First-principles data

Formula	Symmetry	System	Functional	Remark	Calculated band gap E_g [eV]
monoclinic In3GaTeSe2S	No. 10	+0.75% shear strain between [100] and [010]	r²SCAN+D3(BJ)	-	0.72
tetragonal intermetallic MnCo	No. 123	-	PBEsol+DMFT	not the ground state	0.00
orthorhombic strontium magnesium oxide SrMg2O3	No. 71	-	SCAN0	-	6.11
Ag2MgSnS4	I-42m	-	HSE06	-	1.67